compound	symmetry	system	method	remark	formation energy [eV]
H3OBr	-	neutral O vacancy in a sheet, 35-atom cell, from the pure elements	MACE-MPA-0+D3(BJ) (machine-learned potential)	-	4.76
trigonal TaNb2Fe8Al	P3m1	neutral Al-on-Fe antisite (site 4 of 4), 36-atom supercell, elemental reference states	DFT (PBEsol)	-	-0.14
monoclinic ScSbSeTe2	C2/m	neutral missing Se atom (next to 6 Sc), 30-atom supercell, elemental reference states	DFT (r2SCAN)	doubtful: it includes the strain energy of another functional's geometry	4.42
rhombohedral Sn5Si2Ge7	R3m	neutral missing Ge atom (site 2 of 7), 42-atom supercell, elemental reference states	hybrid DFT (HSE06)	doubtful: it includes the strain energy of another functional's geometry	0.75
tetragonal ZrRhAl2	P4/mmm	neutral interstitial Zr, 32-atom supercell, elemental reference states	DFT (PBEsol)	-	4.65
trigonal Mo2VSnS8	P3m1	neutral missing Mo atom (site 2 of 2), 36-atom supercell, elemental reference states	PET-OMat-S (machine-learned potential)	doubtful: it includes the strain energy of another functional's geometry	5.85
tetragonal VFePt2	P4/mmm	neutral vanadium-on-Fe antisite, 32-atom supercell, elemental reference states	DFT (r2SCAN)	doubtful	-0.35
tetragonal YCoIn5	P4/mmm	neutral In-on-Y antisite, 28-atom supercell, elemental reference states	DFT (r2SCAN)	-	3.39
rhombohedral ordered Sn0.5GeSi1.5N4	R3m	neutral missing Si atom, 28-atom supercell, elemental reference states	DFT (PBEsol)	-	9.77
rhombohedral CaAuAl4Ge2	R-3m	neutral missing Ge atom, 32-atom supercell, elemental reference states	DFT (PBEsol)	-	1.97
orthorhombic Ba4Au3Al	Pmm2	neutral interstitial O, 32-atom supercell, elemental reference states	DFT (r2SCAN)	-	-5.13
tetragonal La14YAl	P4/mmm	neutral missing La atom (site 4 of 5), 32-atom supercell, elemental reference states	hybrid DFT (HSE06)	doubtful: it includes the strain energy of another functional's geometry	1.47
hexagonal Ca2Cu3Ge	P63/mmc	neutral missing Ge atom, 36-atom supercell, elemental reference states	DFT (r2SCAN)	-	2.55
tetragonal SrY2Sn9	P4/mmm	neutral missing Sn atom (site 4 of 4), 24-atom supercell, elemental reference states	DFT (LDA)	doubtful: it includes the strain energy of another functional's geometry	1.06
tetragonal NbWMo6	P4/mmm	neutral W-on-Mo antisite (site 1 of 3), 32-atom supercell, elemental reference states	DFT (r2SCAN)	-	-0.03
orthorhombic Sr2NiSi3	Pmm2	neutral missing Si atom (next to 2 Ni and 1 Si), 24-atom supercell, elemental reference states	DFT (PBEsol)	-	2.38
monoclinic ordered Hg0.4Zn0.6Se	Cm	neutral Hg-on-Se antisite (site 2 of 3), 30-atom supercell, elemental reference states	DFT (r2SCAN)	-	2.35
monoclinic Ga7P3As3Sb	Cm	neutral missing Ga atom (site 6 of 7), 42-atom supercell, elemental reference states	DFT (PBEsol)	doubtful: it relaxed to a cell whose proportions differ from the given one's by over 8%	3.10
TaNbW2Co12	P3m1	neutral W vacancy (site 1 of 2), 48-atom cell, from the pure elements	DFT (PBEsol)	-	4.48
tetragonal Mo2RhPt	P4/mmm	neutral missing Mo atom, 32-atom supercell, elemental reference states	r2SCAN+SOC	doubtful: it includes the strain energy of another functional's geometry	2.15
InCrGaF6	C2	neutral In interstitial, 27-atom cell, from the pure elements	DFT (r2SCAN)	-	0.86
YSc2RhAl3Si2	Amm2	neutral Al-on-Y antisite, 36-atom cell, from the pure elements	DFT (PBEsol)	-	2.24
tetragonal Ca2Ir4ZnGa3	P-4m2	neutral interstitial H, 40-atom supercell, elemental reference states	DFT (PBEsol)	-	-0.30
monoclinic In2GaAl4P7	Cm	neutral missing In atom (site 1 of 2), 28-atom supercell, elemental reference states	MACE-MPA-0 (machine-learned potential)	-	2.79
Sn2S3Te	P3m1	neutral Sn interstitial, 24-atom cell, from the pure elements	r2SCAN-L	doubtful: it includes the strain energy of another functional's geometry	0.47
orthorhombic Al3PAsSb	C2221	neutral Sb-on-P antisite, 24-atom supercell, elemental reference states	optB88-vdW	doubtful: it includes the strain energy of another functional's geometry	1.53
monoclinic Mg3Cd3S4Te2	Pm	neutral missing Te atom (site 1 of 2), 48-atom supercell, elemental reference states	DFT (LDA)	-	2.06
CuInHf2O6	R3	neutral Hf vacancy (site 1 of 2), 40-atom cell, from the pure elements	HSE06+D3(BJ)	doubtful: it includes the strain energy of another functional's geometry	10.22
tetragonal AgCuZn2	I-4m2	neutral missing Zn atom (site 2 of 2), 36-atom supercell, elemental reference states	DFT (r2SCAN)	-	0.51
CrPd14Ga	P4/mmm	neutral B interstitial, 32-atom cell, from the pure elements	DFT (PBEsol)	-	-0.94
rhombohedral La2SeF2Cl2	R-3m	neutral interstitial Se, 28-atom supercell, elemental reference states	DFT (LDA)	doubtful: it includes the strain energy of another functional's geometry	1.78
monoclinic In6NP3As2	Cm	neutral N-on-P antisite (site 2 of 3), 36-atom supercell, elemental reference states	hybrid DFT (HSE06)	doubtful: it includes the strain energy of another functional's geometry	1.78